Calculated properties

At the DD-PBE0 on HSE06 geometries level, the hydrogen–fluorine complex (Hᵢ–Fᵢ) in monoclinic zirconium dioxide (charge -1, spin 1/2, about C1 symmetry, nucleus: Zr with 7 O at 2.06 to 2.23 Å, 3.42 Å from the atom with the most spin) (remark: not checked against measurements; this charge is never the stable one) shows a ⁹¹Zr nuclear quadrupole coupling constant (NQCC) of -25.8 MHz.